Calculated properties

NaSnH (No. 11); HSE; average Na-site bond length (3 nearest neighbors) 2.496 Å